Relaxed structures from a DFT study of Ga on As's site at the As core of the perfect 60° dislocation in GaAs (F-43m)

They can include metastable forms and reference structures, such as a clean host or a free molecule. Learned potentials proposed many of the starting structures, and made any amorphous part.

The defect in the dipole's cell (As287Ga289), relaxed in r2SCAN:
576
Lattice="18.9511 -19.7375 -0.8986 22.6495 19.7375 0.508 0 0 16.0337" pbc="T T T"
As 24.816 -0.434 -0.214
As 23.008 -3.706 0.028
Ga 18.317 -2.878 0.027
Ga 25.315 -2.869 0.027
As 16.074 -3.742 0.122
As 20.665 -16.864 0.201
Ga 23.047 -16.035 0.206
As 23.199 -13.562 0.234
As 25.607 -10.262 0.234
Ga 20.928 -9.452 0.224
As 20.869 -6.99 0.172
As 27.957 -6.909 0.214
Ga 16.251 -6.189 0.237
Ga 23.175 -6.168 0.151
As 30.337 -3.428 0.194
Ga 16.138 -16.041 0.258
As 16.284 -13.586 0.318
Ga 25.556 -12.752 0.25
Ga 18.587 -12.743 0.26
As 18.624 -10.285 0.266
Ga 27.952 -9.426 0.277
Ga 30.3 -5.982 0.276
As 10.999 -0.77 0.336
Ga 14.065 -9.482 0.384
As 13.997 -7.056 0.4
Ga 11.595 -3.144 0.385
As 11.784 -10.301 0.498
Ga 9.476 -6.497 0.548
Ga 32.883 -2.736 0.491
As 9.446 -4.144 0.638
As 7.149 -7.098 0.692
As 40.447 -0.441 0.655
As 33.514 -0.318 0.727
Ga 35.928 0.441 0.683
As 36.474 2.863 0.826
Ga 5.16 -2.881 0.858
Ga 34.451 7.032 0.949
As 5.619 -0.447 1.03
Ga 1.226 0.436 1.043
Ga 32.145 3.961 0.996
As 32.136 6.348 1.047
As 8.804 2.77 1.109
As 29.909 3.1 1.134
Ga 29.804 10.241 1.142
Ga 7.976 0.351 1.209
Ga 27.559 7.053 1.229
As 27.513 9.468 1.242
Ga 11.318 3.489 1.298
As 11.314 6.029 1.269
As 25.309 6.176 1.349
Ga 13.654 6.938 1.341
As 13.659 9.457 1.282
Ga 22.974 10.276 1.343
Ga 25.328 13.578 1.324
Ga 25.442 3.734 1.413
As 18.406 6.154 1.415
Ga 20.712 6.981 1.405
As 20.669 9.441 1.373
Ga 16.005 10.278 1.352
As 23.025 12.73 1.368
As 16.066 12.765 1.353
Ga 18.428 13.558 1.391
As 18.628 16.021 1.45
As 25.494 16.028 1.399
As 16.253 2.841 1.486
As 23.206 2.856 1.511
Ga 18.556 3.689 1.505
Ga 21.005 16.862 1.455
As 14.383 -0.516 1.69
Ga 16.643 0.389 1.715
Ga 23.611 0.419 1.747
As 21.353 -0.441 1.772
As 28.271 -0.356 1.785
As 19.508 -3.715 2.045
Ga 21.785 -2.881 2.003
As 26.6 -3.651 2.074
Ga 14.888 -2.928 2.108
Ga 28.947 -2.767 2.128
Ga 30.273 0.898 2.068
As 17.217 -16.886 2.248
Ga 19.555 -16.027 2.214
Ga 22.048 -12.734 2.236
As 22.095 -10.267 2.23
Ga 24.423 -9.446 2.23
As 17.413 -7.011 2.235
As 24.385 -6.97 2.171
Ga 19.691 -6.171 2.169
Ga 26.713 -6.13 2.195
As 19.719 -13.566 2.256
Ga 15.187 -12.735 2.336
As 29.12 -10.293 2.303
Ga 17.482 -9.46 2.275
As 31.478 -6.873 2.312
As 15.2 -10.3 2.369
Ga 12.843 -6.254 2.419
As 12.697 -3.831 2.43
Ga 10.639 -9.532 2.529
Ga 33.859 -6.115 2.453
As 34.021 -3.633 2.502
Ga 9.607 -0.87 2.508
As 10.597 -7.135 2.58
Ga 8.53 -3.053 2.614
Ga 36.461 -2.862 2.562
Ga 6.088 -6.212 2.716
As 36.986 -0.433 2.677
Ga 39.373 0.418 2.667
As 6.229 -3.792 2.792
Ga 32.58 0.726 2.775
Ga 35.473 3.782 2.851
As 35.546 6.203 2.932
As 2.299 -0.423 3.044
As 33.18 3.08 2.97
Ga 4.702 0.398 3.105
As 5.238 2.848 3.102
Ga 7.677 3.652 3.107
Ga 31 7.104 3.076
As 30.964 9.504 3.13
Ga 28.764 3.894 3.157
As 7.766 6.139 3.166
As 28.72 6.3 3.217
Ga 10.142 6.923 3.247
As 24.115 9.451 3.339
Ga 12.492 10.337 3.264
Ga 26.397 10.297 3.262
As 26.437 12.731 3.303
As 12.682 2.772 3.35
As 26.597 2.91 3.424
Ga 15.011 3.665 3.446
As 14.89 6.146 3.369
As 21.883 6.159 3.414
Ga 17.217 6.98 3.405
Ga 24.162 7.003 3.357
As 17.186 9.454 3.365
Ga 19.515 10.268 3.378
As 19.577 12.732 3.392
Ga 21.907 13.563 3.384
As 22.106 16.02 3.447
Ga 24.443 16.884 3.426
As 19.764 2.86 3.536
Ga 22.039 3.703 3.5
Ga 13.176 0.338 3.632
Ga 20.151 0.413 3.735
Ga 27.039 0.496 3.736
As 17.887 -0.44 3.756
As 24.817 -0.432 3.795
As 23.008 -3.705 4.036
Ga 18.321 -2.877 4.026
Ga 25.315 -2.867 4.035
As 16.082 -3.751 4.112
As 20.67 -16.864 4.206
Ga 23.055 -16.028 4.198
As 23.2 -13.558 4.24
As 25.609 -10.262 4.245
Ga 20.928 -9.452 4.232
As 20.87 -6.99 4.18
As 27.957 -6.908 4.224
Ga 16.256 -6.195 4.239
Ga 23.175 -6.168 4.159
As 30.337 -3.427 4.203
Ga 16.137 -16.039 4.265
As 16.284 -13.584 4.325
Ga 25.558 -12.753 4.264
Ga 18.587 -12.741 4.267
As 18.624 -10.284 4.273
Ga 27.953 -9.424 4.289
Ga 30.3 -5.982 4.286
Ga 14.067 -9.485 4.386
As 14.001 -7.062 4.393
As 11.118 -0.643 4.4
As 11.786 -10.301 4.507
Ga 11.583 -3.039 4.493
Ga 32.883 -2.736 4.5
Ga 9.457 -6.35 4.608
As 7.155 -7.057 4.71
As 9.397 -3.963 4.688
As 40.449 -0.438 4.662
As 33.514 -0.318 4.736
Ga 35.928 0.442 4.691
Ga 5.231 -2.848 4.808
As 36.474 2.864 4.834
As 6.01 -0.497 4.956
Ga 1.228 0.432 5.045
Ga 8.81 0.421 4.984
Ga 32.143 3.962 5.006
Ga 34.449 7.032 4.957
As 8.953 2.871 5.123
As 29.907 3.101 5.144
As 32.135 6.349 5.057
Ga 27.565 7.068 5.239
Ga 29.815 10.274 5.155
Ga 11.422 3.565 5.312
As 11.348 6.08 5.278
As 13.671 9.477 5.292
As 27.524 9.487 5.252
Ga 25.347 13.585 5.322
Ga 25.445 3.741 5.422
As 18.411 6.162 5.425
As 25.315 6.185 5.358
Ga 13.68 6.968 5.351
Ga 20.717 6.987 5.414
As 20.675 9.447 5.382
Ga 16.015 10.29 5.361
Ga 22.98 10.281 5.351
As 23.04 12.737 5.373
As 16.072 12.773 5.362
Ga 18.434 13.563 5.4
As 25.551 16.032 5.388
As 16.261 2.849 5.498
As 23.209 2.86 5.52
Ga 18.562 3.698 5.516
As 18.632 16.024 5.458
Ga 21.01 16.864 5.462
As 14.477 -0.52 5.655
Ga 16.702 0.405 5.731
As 21.355 -0.436 5.782
As 28.269 -0.355 5.795
Ga 23.613 0.422 5.756
Ga 21.785 -2.877 6.01
As 19.508 -3.713 6.05
As 26.599 -3.65 6.083
Ga 14.925 -2.93 6.104
Ga 28.947 -2.766 6.137
Ga 30.272 0.899 6.076
Ga 19.556 -16.024 6.213
Ga 22.048 -12.734 6.243
As 22.095 -10.267 6.238
Ga 24.423 -9.446 6.239
As 17.414 -7.011 6.242
As 24.385 -6.97 6.179
Ga 19.692 -6.169 6.176
Ga 26.712 -6.129 6.204
As 17.218 -16.886 6.253
As 19.719 -13.564 6.262
Ga 15.187 -12.733 6.343
As 29.121 -10.296 6.315
Ga 17.483 -9.459 6.282
As 31.478 -6.874 6.322
As 15.2 -10.298 6.374
Ga 12.867 -6.282 6.421
As 12.751 -3.869 6.428
Ga 10.638 -9.523 6.528
Ga 33.858 -6.116 6.462
As 34.02 -3.633 6.51
As 10.605 -7.123 6.579
Ga 36.46 -2.863 6.568
Ga 6.073 -6.209 6.741
As 36.985 -0.435 6.683
Ga 39.371 0.417 6.671
As 6.147 -3.778 6.83
Ga 8.446 -3.093 6.763
Ga 32.579 0.726 6.783
Ga 4.831 0.381 6.944
Ga 35.472 3.782 6.858
As 35.547 6.204 6.939
As 2.382 -0.428 6.997
As 33.18 3.08 6.978
As 9.058 -0.723 7.14
As 5.259 2.841 7.078
Ga 7.687 3.62 7.137
Ga 31 7.109 7.084
As 30.965 9.51 7.138
Ga 28.764 3.897 7.166
As 7.777 6.119 7.166
As 28.721 6.304 7.226
Ga 10.147 6.918 7.262
As 24.115 9.454 7.348
Ga 12.492 10.335 7.277
Ga 26.397 10.301 7.274
As 26.427 12.735 7.318
As 12.68 2.726 7.352
As 26.597 2.913 7.433
As 14.887 6.137 7.378
As 21.885 6.161 7.424
Ga 17.214 6.976 7.416
Ga 24.164 7.006 7.367
As 17.186 9.453 7.373
Ga 19.516 10.269 7.386
As 19.582 12.733 7.399
Ga 21.915 13.566 7.387
As 22.128 16.023 7.445
Ga 24.477 16.887 7.403
Ga 13.145 0.249 7.522
As 19.766 2.862 7.546
Ga 14.998 3.65 7.461
Ga 22.04 3.706 7.51
Ga 27.037 0.498 7.746
As 17.904 -0.44 7.778
As 24.814 -0.43 7.806
Ga 20.161 0.417 7.753
As 23.006 -3.702 8.044
Ga 18.331 -2.878 8.038
Ga 25.314 -2.865 8.044
As 16.093 -3.75 8.126
As 20.676 -16.867 8.201
Ga 23.06 -16.046 8.189
As 23.204 -13.571 8.238
Ga 20.928 -9.45 8.239
As 20.869 -6.988 8.187
As 27.956 -6.91 8.233
Ga 16.263 -6.193 8.249
Ga 23.174 -6.164 8.166
As 30.336 -3.428 8.212
Ga 16.138 -16.04 8.269
As 16.285 -13.586 8.33
Ga 25.562 -12.766 8.265
Ga 18.587 -12.741 8.273
As 18.625 -10.283 8.281
As 25.609 -10.271 8.25
Ga 27.952 -9.428 8.299
Ga 30.299 -5.983 8.296
Ga 14.072 -9.49 8.396
As 14.011 -7.068 8.406
Ga 11.646 -3.04 8.446
As 11.132 -0.673 8.441
As 11.786 -10.295 8.508
Ga 32.881 -2.737 8.508
Ga 9.469 -6.374 8.613
As 40.475 -0.441 8.647
As 7.159 -7.058 8.72
As 9.462 -3.989 8.727
As 33.512 -0.32 8.744
Ga 35.926 0.439 8.696
As 36.476 2.859 8.838
Ga 5.177 -2.865 8.867
Ga 1.269 0.428 9.005
Ga 32.145 3.962 9.013
Ga 34.449 7.036 8.962
As 5.73 -0.445 9.057
Ga 8.139 0.355 9.114
As 32.136 6.35 9.063
As 8.839 2.758 9.162
As 29.909 3.101 9.151
Ga 27.565 7.068 9.248
Ga 29.815 10.273 9.164
Ga 11.365 3.466 9.311
As 11.32 6.016 9.285
As 13.66 9.455 9.3
As 27.524 9.487 9.262
Ga 25.335 13.585 9.339
Ga 25.444 3.741 9.432
As 18.407 6.156 9.434
As 25.315 6.185 9.367
Ga 13.656 6.935 9.357
Ga 20.713 6.984 9.423
As 20.672 9.444 9.391
Ga 16.006 10.278 9.368
Ga 22.977 10.28 9.36
As 23.03 12.735 9.385
As 16.069 12.765 9.369
Ga 18.432 13.559 9.405
As 25.508 16.036 9.413
As 16.253 2.841 9.507
As 23.208 2.861 9.53
Ga 18.554 3.691 9.525
As 18.637 16.022 9.46
Ga 21.018 16.863 9.456
As 14.436 -0.533 9.643
Ga 16.668 0.392 9.731
As 21.353 -0.437 9.801
As 28.27 -0.355 9.803
Ga 23.611 0.423 9.77
Ga 21.787 -2.878 10.022
As 19.512 -3.713 10.064
As 26.598 -3.65 10.092
Ga 14.925 -2.927 10.116
Ga 28.946 -2.767 10.146
Ga 30.273 0.898 10.087
Ga 19.558 -16.029 10.215
Ga 22.048 -12.739 10.244
As 22.094 -10.27 10.242
Ga 24.421 -9.445 10.241
As 24.383 -6.969 10.185
Ga 19.695 -6.17 10.187
Ga 26.711 -6.129 10.212
As 17.22 -16.887 10.257
As 19.719 -13.568 10.266
As 29.119 -10.31 10.321
Ga 17.486 -9.459 10.292
As 17.417 -7.01 10.253
As 31.477 -6.88 10.329
Ga 15.192 -12.74 10.35
As 15.206 -10.306 10.381
Ga 12.867 -6.28 10.427
As 12.749 -3.868 10.425
Ga 10.64 -9.532 10.535
Ga 33.857 -6.12 10.469
As 34.022 -3.636 10.516
As 10.609 -7.133 10.589
Ga 36.464 -2.864 10.571
As 36.993 -0.436 10.683
Ga 39.383 0.415 10.66
Ga 6.073 -6.218 10.75
As 6.155 -3.786 10.85
Ga 8.457 -3.106 10.779
Ga 32.582 0.724 10.791
Ga 35.476 3.776 10.861
As 35.551 6.195 10.938
As 2.279 -0.421 11.036
As 33.182 3.078 10.984
As 9.042 -0.739 11.124
Ga 4.651 0.434 11.053
As 5.216 2.862 11.109
Ga 31 7.105 11.091
As 30.966 9.505 11.145
Ga 7.657 3.626 11.157
Ga 28.764 3.895 11.174
As 7.762 6.119 11.182
As 28.721 6.301 11.234
Ga 10.139 6.897 11.266
Ga 12.487 10.326 11.283
Ga 26.395 10.298 11.282
As 26.424 12.733 11.327
As 12.661 2.706 11.362
As 26.598 2.911 11.44
As 14.876 6.127 11.385
As 21.881 6.157 11.432
Ga 17.205 6.968 11.423
Ga 24.161 7.003 11.375
As 17.179 9.445 11.381
As 24.113 9.451 11.357
Ga 19.509 10.263 11.394
As 19.572 12.728 11.408
Ga 21.901 13.561 11.398
Ga 24.433 16.883 11.431
Ga 13.131 0.237 11.534
Ga 14.98 3.641 11.465
Ga 22.035 3.702 11.519
As 22.098 16.018 11.459
As 19.759 2.859 11.555
As 17.869 -0.442 11.789
As 24.816 -0.432 11.815
Ga 20.136 0.412 11.765
Ga 27.039 0.497 11.755
Ga 18.326 -2.877 12.047
As 16.089 -3.746 12.139
As 23.006 -3.705 12.055
Ga 25.314 -2.867 12.053
As 20.655 -16.862 12.218
Ga 23.032 -16.021 12.216
Ga 20.929 -9.455 12.248
As 20.869 -6.992 12.198
As 27.957 -6.911 12.239
Ga 23.174 -6.168 12.176
As 30.338 -3.428 12.219
Ga 16.142 -16.043 12.279
As 16.286 -13.587 12.343
As 23.194 -13.553 12.252
Ga 18.589 -12.745 12.283
Ga 25.552 -12.745 12.271
As 18.624 -10.286 12.292
As 25.605 -10.257 12.255
Ga 27.952 -9.429 12.303
Ga 16.262 -6.191 12.258
Ga 30.3 -5.984 12.302
Ga 14.076 -9.499 12.4
As 14.016 -7.078 12.406
Ga 11.634 -3.039 12.441
As 11.797 -10.322 12.501
Ga 32.886 -2.737 12.514
As 11.113 -0.667 12.461
Ga 9.468 -6.39 12.62
As 7.157 -7.067 12.728
As 9.46 -4.006 12.737
As 40.43 -0.441 12.668
As 33.522 -0.319 12.75
Ga 35.938 0.44 12.703
As 36.477 2.864 12.849
Ga 5.157 -2.869 12.876
Ga 1.195 0.44 13.043
Ga 32.145 3.957 13.019
Ga 34.455 7.015 12.962
As 5.687 -0.449 13.066
Ga 8.111 0.309 13.095
As 32.138 6.344 13.069
As 8.811 2.731 13.167
As 29.909 3.096 13.158
Ga 29.815 10.264 13.172
Ga 11.33 3.444 13.313
As 11.312 6.001 13.295
Ga 27.563 7.064 13.256
As 13.655 9.448 13.309
As 27.522 9.483 13.269
Ga 25.328 13.578 13.348
Ga 25.443 3.738 13.438
As 18.4 6.15 13.441
As 25.313 6.181 13.375
Ga 13.647 6.925 13.365
Ga 20.708 6.978 13.431
As 20.666 9.439 13.399
Ga 16.001 10.272 13.377
Ga 22.971 10.275 13.368
As 23.024 12.731 13.393
As 16.063 12.76 13.378
Ga 18.425 13.555 13.416
As 25.493 16.03 13.421
As 16.237 2.835 13.514
As 23.207 2.857 13.537
Ga 18.544 3.684 13.533
As 18.623 16.018 13.473
Ga 20.999 16.859 13.474
As 14.371 -0.531 13.704
Ga 16.626 0.384 13.749
As 21.348 -0.44 13.804
As 28.272 -0.357 13.811
Ga 23.608 0.42 13.775
Ga 21.782 -2.881 14.031
As 19.505 -3.714 14.075
As 26.6 -3.652 14.099
Ga 14.92 -2.925 14.13
Ga 30.277 0.894 14.088
Ga 19.554 -16.028 14.238
As 24.385 -6.97 14.195
Ga 19.691 -6.17 14.196
Ga 26.712 -6.13 14.219
Ga 28.948 -2.768 14.153
As 17.217 -16.887 14.273
As 19.718 -13.567 14.281
Ga 22.047 -12.736 14.263
As 22.095 -10.268 14.256
As 29.118 -10.305 14.327
Ga 17.482 -9.458 14.302
Ga 24.421 -9.445 14.253
As 17.411 -7.009 14.265
As 31.476 -6.879 14.337
Ga 15.189 -12.735 14.362
As 15.2 -10.299 14.398
Ga 12.871 -6.301 14.425
As 12.753 -3.889 14.407
Ga 10.65 -9.579 14.525
Ga 33.856 -6.119 14.478
As 34.019 -3.635 14.527
As 10.629 -7.193 14.562
Ga 36.459 -2.863 14.586
As 36.986 -0.435 14.701
Ga 39.372 0.417 14.692
Ga 6.064 -6.231 14.756
Ga 8.43 -3.135 14.777
Ga 32.586 0.724 14.796
As 6.129 -3.803 14.852
Ga 35.475 3.781 14.874
As 2.253 -0.42 15.042
As 33.182 3.08 14.993
As 35.547 6.203 14.955
Ga 4.617 0.442 15.056
As 5.207 2.866 15.115
Ga 7.645 3.649 15.149
Ga 30.998 7.094 15.097
As 30.966 9.491 15.15
As 8.853 -0.739 15.177
Ga 28.763 3.888 15.181
As 7.755 6.138 15.177
As 28.719 6.294 15.241
Ga 10.133 6.904 15.268
Ga 12.487 10.329 15.29
Ga 26.39 10.291 15.289
As 26.416 12.724 15.335
As 12.639 2.72 15.389
As 26.596 2.907 15.448
As 14.871 6.122 15.395
As 21.879 6.155 15.439
Ga 17.203 6.964 15.432
Ga 24.159 6.999 15.382
As 17.177 9.442 15.39
As 24.108 9.446 15.364
Ga 19.508 10.26 15.403
As 19.57 12.726 15.417
Ga 21.9 13.559 15.408
Ga 24.43 16.882 15.444
Ga 14.978 3.636 15.478
Ga 22.035 3.7 15.524
As 22.095 16.017 15.469
Ga 13.116 0.28 15.648
As 19.76 2.856 15.56
As 17.87 -0.444 15.79
Ga 20.137 0.41 15.767
Ga 27.039 0.494 15.761
